Calculated properties

| Formula | Space group | Case | Functional | Remark | Result |
|---|---|---|---|---|---|
| OSG (SiCOH) with one methyl group per three Si atoms (modeled as Si30C10O55H30) | - | one H2 molecule, at one cell's lowest site, centred 2.37 Å from the nearest atom of the undisturbed glass, closest contact H to H 2.55 Å | rev-vdW-DF2 on r²SCAN+rVV10 geometries | not checked against measurements; the glass is a bond-switching model | dissolution energy (referenced to the free gas, negative if favorable) -0.12 eV |
| reactant complex of the gas-phase abstraction Ir(acac)(cod) + H → Ir(cyclo[CH2CH2CHCHCH2CHCHCH])(acac) + H2 | - | doublet; acac: acetylacetonate, cod: 1,5-cyclooctadiene | ωB97X-D3(BJ) | - | ΔS(298 K, 1 bar) relative to separated reactants -99.5 J/(mol K); r_Ir–H (extra reactant–reactant bond) 1.64 Å; Mayer bond order for the additional inter-reactant Ir-H bond 0.85; overall charge on the first reactant's atoms by Hirshfeld (stockholder) partitioning 0.07 e; net spin population on the first reactant fragment 0.84 |
| the aqueous oxidation of the Si-Ge bond of SiH2(GeH3)-GeH3 (a cluster model of SiGe) by H2O2 with NH3 | - | 3 further explicit waters, etchant at 1 mol/L, its parts already together, multistep oxidation | LC-ωPBE-D3(BJ)/SMD//B3LYP-D4 | this method missed its lab check; the change with temperature is unreliable; ωB97M-V's barriers for Ge and SiGe are far above those from measured etch rates | log10(k_Eyring/s⁻¹) per bond at 80 °C with 1 mol/L pre-associated etchant -5.6 |
| clean α-Al2O3(0001) surface | - | Al atom (bonded to 3 Cl, and to 3 O of the surface) of intact adsorbed AlCl3, coverage 0.73 per nm² | HSE06 ΔSCF on r²SCAN+rVV10 geometries | its lab check passed, but had no case like this | aluminum 2p3/2 core-electron binding energy shift (ΔCEBE) from the same level in the substrate 2.06 eV |
| In-Ga-Zn oxide (amorphous, 4:2:3 metal atomic ratio) | - | In atom (bonded to 5 O; 3.06 Å from the defect) at an O vacancy (charge 0; the missing O was bonded to 3 In and 1 Zn; nearest metals In at 1.8 Å, Zn at 1.8 Å, In at 2.5 Å, In at 3.1 Å and Zn at 3.6 Å) | HSE06 on r²SCAN geometries | such values missed their lab check, which had only other elements; a learned potential made the glass; the sign means little, as η is near 1 | nuclear quadrupole interaction constant C_Q(¹¹⁵In) 253 MHz |
| β-Si3N4(0001) terminated with 6.0 NH2 and 6.0 NH groups per nm² | - | reaction N-H* + HfCp(NMe2)3 → N-Hf(C5H5)(NMe2)2* + HNMe2 (first ligand exchange), 1.50 nm² cell | transition-state theory on HSE06-D3(BJ)//r²SCAN+rVV10 | r2SCAN+rVV10 missed its lab check on barriers | log k (base 10, s⁻¹) referenced to the adsorbed state, T = 100 °C -1.9; log k (base 10, s⁻¹) referenced to the adsorbed state, T = 200 °C 1.2; log k (base 10, s⁻¹) referenced to the adsorbed state, T = 300 °C 3.2; log k (base 10, s⁻¹) referenced to the adsorbed state, T = 400 °C 4.6 |
| Cu2Lu | No. 74 | r2SCAN structure, axes a < b < c | r²SCAN + Boltzmann transport with a constant relaxation time | this method missed its lab check on Hall coefficients for a constant mean free path | ordinary low-field Hall coefficient R_H for B ∥ a at 295 K (negative for electrons) -0.421 ×10⁻¹⁰ m³/C; 295 K ordinary Hall coeff. (low field, B along b, − for electrons, + for holes) 0.337 ×10⁻¹⁰ m³/C; ordinary Hall coefficient R_0 in the low-field limit (T = 295 K, H ∥ c, negative for electrons) 1.54 ×10⁻¹⁰ m³/C; direction-averaged ordinary low-field Hall coefficient R_H at 295 K (negative for electrons) 0.486 ×10⁻¹⁰ m³/C |
| Si vacancy on the Si/V-terminated (0001) surface of C40 VSi2 | - | ideal cut | DFT (PBEsol) | not checked against measurements; its lowest form is V vacancy plus V on Si's site; uses lower magnetic states in which it wasn't relaxed; this ideal face wouldn't be stable in equilibrium | E_f,eff (300 °C, stoichiometric bulk reference) 0.95 eV |
| Si-Si scission by HF(aq) (Si model cluster: SiF3-SiH3) | - | 3 further explicit waters, etchant at 1 mol/L, associative path | LC-ωPBE-D3(BJ)/SMD//B3LYP-D4 | this method missed its lab check | free energy of the pre-reaction complex with respect to the isolated reactants at 25 °C 24.9 kJ/mol; ΔG(separated reactants → TS1) for Si-F formation with 2 H transfers at 25 °C 31.4 kJ/mol; G_rel of the intermediate (adduct, 25 °C, separated reactants as reference) 11.9 kJ/mol; Gibbs energy of the second transition state relative to the separated reactants (Si-O forms, Si-Si breaks and H transfer, 25 °C) 121.4 kJ/mol; ΔG_PC relative to isolated reactants (T = 25 °C) -93.3 kJ/mol |
| 4H-SiC | - | C monovacancy complexed with a Ge substitutional on Si, 4H polytype, charge -1, spin 1/2, on the hexagonal site of C and the hexagonal site of Si, about C1 symmetry, nucleus: Si with 4 C at 1.88 to 1.90 Å, 3.09 Å from the atom with the most spin | PBEsol on HSE06 geometries | - | local spin population from Voronoi analysis 0.025 electrons |
| diamond cubic Si | - | substitutional Cr dopant, charge -1, spin 3/2, about C3v symmetry, nucleus: Si with 4 Si at 2.36 Å, 5.95 Å from the atom with the most spin, mean of 6 alike | PBEsol on HSE06 geometries | the isotropic part lacks core polarization | Si-29 contact hyperfine constant 0.59 MHz; anisotropic ²⁹Si hyperfine constant b (A∥ = a + 2b) 0.29 MHz |
| aqueous cleavage of the Si-N bond of SiH3-NHSiH3 (a cluster model of hydrogen-rich nitride or polysilazane) by F⁻ | - | 3 further explicit waters, etchant at 1 mol/L, associative path | LC-ωPBE-D3(BJ)/SMD//B3LYP-D4 | this method missed its lab check; no saddle was found, so a constrained structure stands in for it | ΔG(separated reactants → Si-N cleavage TS3) at 25 °C 81.5 kJ/mol |